crystal	theory	remark	Gibbs free energy of reaction at 500 K and 1 bar [kJ mol⁻¹]	Gibbs free energy of reaction at 700 K and 1 bar [kJ mol⁻¹]
gas-phase reaction W(CO)5(NMe3) → W(CO)5 + NMe3	ωB97M-V//PBE0-D3(BJ)	this method missed its lab check	63	29